DFT results

Crystal  System  Functional  Remark  TS energy relative to separated reactants [eV]  Activation barrier relative to the adsorbed state [eV]
amorphous SiO2 with 4.1 OH per nm²  reaction [C2H5O]* + MoOCl4 → Cl* + [C2H5O]MoOCl3 at a full inhibitor layer of ethanol (bound by EtOH + OH* → C2H5O* + H2O; 3.4 per nm²), 1.45 nm² cell  optB88-vdW//r2SCAN+rVV10  not checked against measurements; an unconfirmed saddle; one patch of a glass that a learned potential made; the slab has a lower form  0.30  1.15